Simulation summary

PET-OMat-S+D3(BJ) (machine-learned potential) gives Zn2SCl2 (#164) (remark: without LO-TO splitting) a highest-frequency Γ mode without LO–TO splitting of 275 cm^-1. OFR2 gives CsRbAuBr (cesium rubidium gold bromide) (#216) a calculated lowest direct band-gap energy E_dir of 3.405 eV. PBEsol gives K2PCl5 (#107) a formation energy of -1.34 eV/atom. PBEsol predicts that MgZn3Se3Te (#25) (fixed CdZn3Se3Te cell) has a calculated band gap of 1.11 eV. PBEsol gives Mo3Ag (Pm-3n) a lowest optical phonon frequency at Γ (imaginary shown as negative) of 104.5 cm^-1. HSE06 predicts that Cs2KAg3C6 (cesium potassium silver carbide) (#12) (remark: doubtful: it includes the strain energy of another functional's geometry) has an energy relative to the composition-weighted average of CsAgC2 and KAgC2 in their P4/mmm forms of 9.883 meV per atom. TM gives BaCaAuGa intermetallic (#160) (fixed BaCaIrGa cell) (remark: doubtful) an average v_F of 3.050 10⁵ m/s. HSE06 predicts that Mg2CuGa3 (Pmm2) has a formation energy of -0.14 eV/atom. r²SCAN+SOC predicts that La2GaSi3 (lanthanum gallium silicide) (#5) has a D(E) averaged from about 0.4 eV below to about 0.4 eV above E_F of 0.380 states/eV per atom. r2SCAN gives Sc3PdNi2 intermetallic (#123) a basal-plane ρ_e-ph at room temperature of 10.51 uOhm cm, a c-axis electron-phonon resistivity at room temperature of 10.86 uOhm cm, an electron-phonon coupling parameter of 0.303 and an electronic mean free path ℓ at room temperature of 8.186 nm. PET-OMat-S (machine-learned potential) gives CoNi3Si8 (cobalt nickel silicide) (#65) an average volume per atom of 13.1 Å^3/atom. PBEsol predicts that InAsO4 (#88) (remark: without LO-TO splitting) has a highest-frequency Γ mode without LO–TO splitting of 777 cm^-1. r2SCAN predicts that Nb3CN2 (Ima2) has a bulk resistivity at room temperature of 34.7 uOhm cm. MEAM (force field) predicts that V5Ni (P2/m) has a Hill-averaged shear modulus G_H of 71.88 GPa, an E_VRH of 189.9 GPa, a Poisson's ratio (Voigt–Reuss–Hill average) of 0.321, a speed of sound (longitudinal, polycrystalline) of 6.440 km/s, a polycrystalline transverse sound velocity of 3.306 km/s and a Debye temperature Θ_D from the average sound velocity of 466.6 K. r²SCAN+SOC gives YRuIrGa2 (I-4m2) a D(E) averaged from about 0.2 eV below to about 0.2 eV above E_F of 0.352 states/eV per atom. evGW0@r²SCAN predicts that Cs2MgBr4 (I4/mmm) has a calculated band gap of 6.61 eV.